First-principles data

compound & case & functional & remark & distance between the attacked Ga and the leaving O [Å] & r(Ga_attacked–F_molecule) [Å] & interatomic distance between the reacting molecule's F and the migrating H [Å] & distance of the transferred hydrogen atom from the leaving oxygen atom [Å] \\
\hline
amorphous Ga2O3 & reaction Ga-O + HF → Ga-F + H-O of one molecule with one Ga-O bond, at one 1.78 Å bond picked for a low product, with the attacked Ga bonded to 4 O, and the leaving O to 2 Ga at an angle of 140° to the bond, in the product & r²SCAN+rVV10 & a learned potential made the glass; other bonds change too; the molecule falls apart with no barrier; the attacked bond doesn't fully break & 1.93 & 1.92 & 2.09 & 0.99 \\